Calculated properties

| crystal | case | method | net spin on all the N atoms [electrons] | net spin on all the Sc atoms [electrons] | net spin on all the Si atoms [electrons] |
|---|---|---|---|---|---|
| β-Si3N4 | Sc substituting for Si, charge 0, spin 1/2, about Cs symmetry | HSE06 hybrid DFT | 1.00 | -0.01 | 0.00 |